formula  symmetry  case  theory  remark  result
HfSiO4  I41/amd  B on Si's site next to N on O's site, charge +3, spin 1/2, about C1 symmetry, nucleus: N with 1 O at 1.17 Å, part of the defect and with the most spin  DFT-HSE06  -  isotropic part of the nitrogen-14 hyperfine tensor 21.1 MHz; nitrogen-14 anisotropic hyperfine parameter (A∥ − a)/2 42.6 MHz; ¹⁴N quadrupole coupling constant e²qQ/h 7.44 MHz; electric field gradient asymmetry parameter 0.36; spin density integrated over the atom's Voronoi cell 0.712 electrons; local s-channel spin population (PAW-sphere projection) 0.016 electrons
zinc monoxide  -  cerium at the zinc position (CeZn), defect charge of +2  DFT-r2SCAN  -  on-site force constant of Ce along the softest direction 14.5 eV/Å²; intermediate principal on-site spring constant k$_{mid}$ of cerium 20.4 eV/Å²; maximum principal value of the onsite force-constant tensor Φ$_{ii}$ of the cerium atom 20.4 eV/Å²
($\bar{1}$11)-oriented monoclinic HfO$_2$ with a hydroxylated surface holding 2.3 terminal OH, 2.3 bridged OH and 2.3 H$_2$O per square nanometre  -  F atom (bonded to 2 Hf of the surface) of reacted XeF2 (split into Xe (with no bond to the surface) and 2 × F (on Hf)), adsorbed at an areal density of 0.76/nm²  r2SCAN ΔSCF on r2SCAN+rVV10 geometries  its lab check passed, but had no case like this; other products may be lower  F 1s core-level binding energy (CLBE, from the surface's pre-adsorption vacuum level, aligned to one measured peak) 689.58 eV
BBr$_3$ + Si$_2$Cl$_6$ → BBr$_2$SiCl$_3$ + SiBrCl$_3$ (silylation, gas phase)  -  -  ωB97X-D3(BJ)  -  singlet TS entropy relative to isolated reactants (T = 298 K, p = 1 bar) -196.6 J/(mol K); vibrational zero-point component of Δ‡H on the singlet PES referenced to the separated reactants 0.4 kJ mol⁻¹
aluminium nitride  -  defect pair of calcium at the aluminum position and zirconium at the aluminum position (CaAl–ZrAl), ground-state structure at each charge state q  DFT-HSE06  not checked against measurements  relaxation volume of the defect with charge 0 20.4 Å^3; slope of the defect formation energy versus biaxial strain in the (001) plane (tensile positive) for charge state 0 -514 meV/%; formation energy change per unit tensile strain under [100] uniaxial stress, defect charge 0 -182 meV/%
aluminium arsenide  -  aluminum-site vacancy (VAl), total spin moment of 2 μB in the +1 charge state and 3 μB in the 0 charge state, with a metastable structure in the +1 charge state  DFT-HSE06  the same atoms are lower as another defect; may be a broken-symmetry spin state; the spin is unsure; such values missed their lab check  Franck–Condon energy E$_{FC}$ in final charge state +1, from the ground-state geometry of initial charge state 0 0.18 eV; S (q = +1, from the q = 0 geometry) 15; effective mode energy in charge state +1, one-dimensional +1/0 configuration coordinate 10 meV; Franck–Condon energy E$_{FC}$ in final charge state 0, from the ground-state geometry of initial charge state +1 0.23 eV; S (q = 0, from the q = +1 geometry) 19; effective mode energy in charge state 0, one-dimensional +1/0 configuration coordinate 11 meV
CoSi  P213  P migration by the interstitial mechanism, at rest P takes a site of Si and pushes that atom out  PBEsol on rescaled r2SCAN geometries  not checked against measurements; the barrier for three-dimensional diffusion is at rougher settings; one hop wasn't confirmed by a DFT saddle, so a barrier may be higher; reaching this path from the most stable site may cost more  3D migration energy barrier E$_m$ without zero-point correction 0.80 eV; migration energy E$_m$ for three-dimensional diffusion including r2SCAN ZPE 0.79 eV
Si substituted at the Zr position in non-crystalline Cu$_{50}$Zr$_{50}$  -  site-averaged  DFT-r2SCAN  a learned potential made the glass  net Bader charge of Si -0.76 e; atoms-in-molecules (AIM) volume of Si 19.8 Å^3; magnetic moment of the silicon atom, m(Si) 0 μB; distance between Si and the closest atom 2.46 angstrom
reaction Al(EtCp)I* → AlI* + (EtCp)* on Al/Co-terminated CoAl(110)  -  -  harmonic transition-state theory on optB88-vdW//rev-vdW-DF2  the same calculation in rev-vdW-DF2 missed its lab check on barriers; an adsorbate's ring lies on the surface, and has nearly left its metal  log10 of the rate constant of the forward reaction in s⁻¹ at 200 °C 7.8; log10 of the rate constant of the forward reaction in s⁻¹ at 300 °C 8.7; log10 of the rate constant of the forward reaction in s⁻¹ at 400 °C 9.4
β-trisilicon tetranitride  -  defect pair of aluminum at the silicon position and carbon at the silicon position (AlSi–CSi), μ$_{tot}$(q = -2) = 1 μB, μ$_{tot}$(q = -3) = 0 μB  HISS  the pair isn't bound at some charges; such barriers missed their lab check, and real ones can be far lower  classical barrier to electron trapping by the defect in charge state -2, from configuration-coordinate curves 0.09 eV; electron capture barrier from Marcus theory (initial charge state -2) 0.06 eV; Marcus-theory energy barrier to hole capture, initial charge -3 1.31 eV
the gas-phase protolysis ScBr2I + HI → ScBrI2 + HBr  -  -  collision-limit rate theory on r2SCAN-D4//ωB97X-D3(BJ)  the same calculation in ωB97M-V missed its lab check on rates; no saddle was found, and the real rate may be far lower  common logarithm of an upper bound on the second-order rate coefficient in cm³ molecule⁻¹ s⁻¹ at 100 °C in the infinite-pressure limit -11.3; common logarithm of an upper bound on the second-order rate coefficient in cm³ molecule⁻¹ s⁻¹ at 200 °C in the infinite-pressure limit -10.9; common logarithm of an upper bound on the second-order rate coefficient in cm³ molecule⁻¹ s⁻¹ at 300 °C in the infinite-pressure limit -10.7; common logarithm of an upper bound on the second-order rate coefficient in cm³ molecule⁻¹ s⁻¹ at 400 °C in the infinite-pressure limit -10.5
amorphous Ga-Zn oxide (Ga:Zn = 1:5)  -  Zn atom (bonded to 3 O; 3.47 Å from the defect) at interstitial H (charge -1; as H on metal; nearest metals Zn at 1.7 Å, Zn at 1.8 Å, Zn at 2.8 Å, Zn at 3.3 Å and Zn at 3.4 Å)  HSE06 on r2SCAN geometries  such values missed their lab check; a learned potential made the glass; usually not the lowest form at this charge  C_Q(⁶⁷Zn) 48.8 MHz